[ωB97M-V//ωB97X-D3(BJ)] gaseous CoI(CO), name: carbonyliodocobalt (remark: a ground state's spin is unsure): cation energy change on optimisation from the neutral molecule's geometry = -0.18 eV
[ωB97M-V//ωB97X-D3(BJ)] gaseous PtBr(CO), name: bromo(carbonyl)platinum: cation energy change on optimisation from the neutral molecule's geometry = -0.32 eV, change in anion energy upon geometry optimization from the neutral structure = -0.15 eV
[ωB97M-V//ωB97X-D3(BJ)] gaseous ZnMe(NHtBu), name: (tert-butylamido)(methyl)zinc: cation energy change on optimisation from the neutral molecule's geometry = -0.21 eV
[ωB97M-V//ωB97X-D3(BJ)] gaseous hmds, name: bis(trimethylsilyl)aminyl radical: E(cation//rearranged cation) − E(cation//neutral) = -3.22 eV, change in anion energy upon geometry optimization from the neutral structure = -0.54 eV
[ωB97M-V//ωB97X-D3(BJ)] gaseous MoO2F, name: fluorodioxomolybdenum: cation energy change on optimisation from the neutral molecule's geometry = -0.32 eV, change in anion energy upon geometry optimization from the neutral structure = -0.20 eV
[ωB97M-V//ωB97X-D3(BJ)] gaseous InMe(SH), name: methyl(sulfanyl)indium: cation energy change on optimisation from the neutral molecule's geometry = -0.99 eV, change in anion energy upon geometry optimization from the neutral structure = -0.44 eV
[ωB97M-V//ωB97X-D3(BJ)] gaseous Cr(OH)2, name: dihydroxochromium: cation energy change on optimisation from the neutral molecule's geometry = -0.49 eV
[ωB97M-V//ωB97X-D3(BJ)] gaseous InMeF, name: fluoro(methyl)indium: cation energy change on optimisation from the neutral molecule's geometry = -1.08 eV, change in anion energy upon geometry optimization from the neutral structure = -0.29 eV
[ωB97M-V//ωB97X-D3(BJ)] gaseous ZnEtCl, name: chloro(ethyl)zinc: cation energy change on optimisation from the neutral molecule's geometry = -0.61 eV
[ωB97M-V//ωB97X-D3(BJ)] gaseous LaBr2(NH2), name: amidodibromolanthanum: cation energy change on optimisation from the neutral molecule's geometry = -0.97 eV, change in anion energy upon geometry optimization from the neutral structure = -0.08 eV
[ωB97M-V//ωB97X-D3(BJ)] gaseous GeMe3(OAc), name: (acetato)trimethylgermane: cation energy change on optimisation from the neutral molecule's geometry = -1.01 eV
[ωB97M-V//ωB97X-D3(BJ)] gaseous PCl2Br, name: bromodichlorophosphine: cation energy change on optimisation from the neutral molecule's geometry = -0.59 eV
[ωB97M-V//ωB97X-D3(BJ)] gaseous BiF4, name: bismuth tetrafluoride: cation energy change on optimisation from the neutral molecule's geometry = -0.49 eV, change in anion energy upon geometry optimization from the neutral structure = -0.78 eV
[ωB97M-V//ωB97X-D3(BJ)] gaseous BFI2, name: fluorodiiodoborane: E(cation//rearranged cation) − E(cation//neutral) = -0.28 eV
[ωB97M-V//ωB97X-D3(BJ)] gaseous TiBr, name: titanium monobromide: cation energy change on optimisation from the neutral molecule's geometry = -0.05 eV, change in anion energy upon geometry optimization from the neutral structure = -0.06 eV
[ωB97M-V//ωB97X-D3(BJ)] gaseous CrCl3, name: chromium trichloride (remark: spin-contaminated): cation energy change on optimisation from the neutral molecule's geometry = -0.25 eV
[ωB97M-V//ωB97X-D3(BJ)] gaseous SO(OH)2, name: sulfurous acid: cation energy change on optimisation from the neutral molecule's geometry = -0.74 eV
[ωB97M-V//ωB97X-D3(BJ)] gaseous SeBr2, name: selenium dibromide: cation energy change on optimisation from the neutral molecule's geometry = -0.09 eV, change in anion energy upon geometry optimization from the neutral structure = -1.33 eV
[ωB97M-V//ωB97X-D3(BJ)] gaseous IrCp(chd), name: (1,3-cyclohexadiene)(cyclopentadienyl)iridium: cation energy change on optimisation from the neutral molecule's geometry = -0.53 eV
[ωB97M-V//ωB97X-D3(BJ)] gaseous IrOBr3, name: tribromooxoiridium: cation energy change on optimisation from the neutral molecule's geometry = -0.20 eV, change in anion energy upon geometry optimization from the neutral structure = -0.75 eV
[ωB97M-V//ωB97X-D3(BJ)] gaseous BO(OH), name: hydroxooxoboron: cation energy change on optimisation from the neutral molecule's geometry = -0.42 eV
[ωB97M-V//ωB97X-D3(BJ)] gaseous SiCl2(NEt2), name: dichloro(diethylamido)silicon: cation energy change on optimisation from the neutral molecule's geometry = -1.17 eV, change in anion energy upon geometry optimization from the neutral structure = -1.14 eV
[ωB97M-V//ωB97X-D3(BJ)] gaseous AgCl(C2H4), name: chloro(ethylene)silver: cation energy change on optimisation from the neutral molecule's geometry = -0.07 eV, change in anion energy upon geometry optimization from the neutral structure = -0.43 eV
[ωB97M-V//ωB97X-D3(BJ)] gaseous SeMe(SiH3), name: methyl(silyl)selenium: cation energy change on optimisation from the neutral molecule's geometry = -0.21 eV
[ωB97M-V//ωB97X-D3(BJ)] gaseous GaHEt2, name: diethylhydridogallium: cation energy change on optimisation from the neutral molecule's geometry = -0.79 eV
[ωB97M-V//ωB97X-D3(BJ)] gaseous FeI2, name: iron diiodide (remark: a ground state's spin is unsure): cation energy change on optimisation from the neutral molecule's geometry = -0.10 eV
[ωB97M-V//ωB97X-D3(BJ)] gaseous Cu(acac)(PF3), name: (acetylacetonato)(trifluorophosphine)copper: cation energy change on optimisation from the neutral molecule's geometry = -0.40 eV
[ωB97M-V//ωB97X-D3(BJ)] gaseous ReO2Me, name: methyldioxorhenium: cation energy change on optimisation from the neutral molecule's geometry = -0.27 eV, change in anion energy upon geometry optimization from the neutral structure = -0.67 eV
[ωB97M-V//ωB97X-D3(BJ)] gaseous GeOI, name: iodooxogermanium (remark: spin-contaminated): E(cation//rearranged cation) − E(cation//neutral) = -1.73 eV
[ωB97M-V//ωB97X-D3(BJ)] gaseous GeCl3(StBu), name: (tert-butanethiolato)trichlorogermane: cation energy change on optimisation from the neutral molecule's geometry = -0.37 eV, change in anion energy upon geometry optimization from the neutral structure = -1.27 eV
[ωB97M-V//ωB97X-D3(BJ)] gaseous CoCp(CO)(N2), name: carbonyl(cyclopentadienyl)(dinitrogen)cobalt (remark: a ground state's spin is unsure): cation energy change on optimisation from the neutral molecule's geometry = -0.35 eV
[ωB97M-V//ωB97X-D3(BJ)] gaseous BCl2(O2CH), name: dichloro(formato)borane: cation energy change on optimisation from the neutral molecule's geometry = -0.96 eV